| compound | space group | case | theory | remark | highest zone-center phonon frequency [cm-1] |
|---|---|---|---|---|---|
| Al2Co3Mo3 | #155 | external pressure of 12 GPa | EAM (force field) | without LO-TO splitting | 353 |
| Sc2Se3 | #164 | - | rev-vdW-DF2 | without LO-TO splitting | 289 |